Calculated properties

compound & symmetry & functional & computed smallest valence-to-conduction band gap at the same k-point [eV] \\
\hline
perovskite-type RbNbO3 & Amm2 & HSE06 & 4.598 \\